Calculations on Ir3GaB (space group R-3m) with DFT (PBEsol) yield a V/N of 13 A^3/atom. With DFT (r2SCAN), we obtain for Pb6SSeTe4 (space group Cm) (ε_biax = -1% in the (100) plane) a strain energy per atom of 2.053 meV per atom and an average in-plane normal stress (+ tensile, − compressive) of -1.027 GPa. With DFT (r2SCAN), we obtain for CeCuHf2N4 (space group Cmcm) (ε_biax = +1.6% in the (001) plane) a V/N of 13 A^3/atom. With DFT (r2SCAN), we obtain for ordered Hf0.5Zr0.5O2 (space group Cmmm) (shear strain of +0.75% between the [100] and [001] directions) a hole conductivity effective mass (directional harmonic mean) of 1.935 m₀, a strain energy per atom of 0.251 meV per atom and a stress in shear of 0.825 GPa. Calculations on Ba2Ca2ZnCu (space group Amm2) with PET-OMat-S (machine-learned potential) yield a V/N of 37 A^3/atom. With hybrid DFT (HSE06), we obtain for Ca2Sc2O5 (space group P4/mmm) a V/N of 14 A^3/atom. Calculations on ordered Ba0.5Sr0.5ZrO3 (space group Imm2) (uniaxial strain ∥ [100]: +1%) with DFT (PBEsol) yield a m_e* of 0.66 m₀. Calculations on Sn3S2Se4 (space group P-3m1) (ordering with P-3m1 symmetry, 33% of pairs unlike) with MACE-MPA-0+D3(BJ) (machine-learned potential) yield a V/N of 25 A^3/atom.